Calculated properties

Within r²SCAN, Lu2Ni6Zn11 in R-3m, rhombohedral (no spin) is found to have a mass density of 8.93 g/cc, an energy of cohesion of 3.08 eV atom⁻¹ and a density of states at the Fermi energy of 0.546 per eV per atom.
Within GGA-PBE, EuAu2Al2 in I4/mmm, tetragonal is found to have a mass density of 9.41 g/cc, a decomposition energy (negative if stable) of -37 meV atom⁻¹, an energy of cohesion of 3.67 eV atom⁻¹ and a density of states at the Fermi energy of 0.83 per eV per atom.
Within r2SCAN+U, ZnMoF6 in R-3, rhombohedral is found to have a mass density of 4.35 g/cc and a decomposition energy (negative if stable) of -25 meV atom⁻¹.
ZrRuSi in P-62m was studied in r²SCAN, where its mass density equals 7.69 g/cc, its decomposition energy (negative if stable) equals 10 meV atom⁻¹, its energy of cohesion equals 6.54 eV atom⁻¹ and its density of states at the Fermi energy equals 0.43 per eV per atom.